Simulation summary

Within r2SCAN+rVV10, PbAl2Te4 [I422] is found to have a density of 5.72 g/cm³, an E_hull (compound itself excluded from the hull) of 33 meV atom⁻¹ and an E_coh of 3.44 eV atom⁻¹.